MACE-MPA-0 (machine-learned potential) predicts that Sr4In5La [P4/mmm] (remark: without LO-TO splitting) has an ω_max(Γ) of 110 cm-1. PET-OMAD-S (machine-learned potential) predicts that CaAuAs [P4/nmm] has a volume per atom of 21 Å³/atom. DFT-PBEsol predicts that CaZnSe2 [I-42d] has a theoretical min. direct gap of 1.565 eV. DFT-PBEsol predicts that InCoS2 [R-3m] has a density of states within about 0.2 eV of the Fermi energy of 0.517 states/eV per atom, a Fermi velocity averaged over the Fermi surface of 3.504 10⁵ m/s, a Hill shear modulus of 25.73 GPa, a VRH-averaged elastic modulus E of 68.99 GPa, an elastic stiffness constant C11 of 128.1 GPa and an elastic stiffness constant C12 of 69.77 GPa.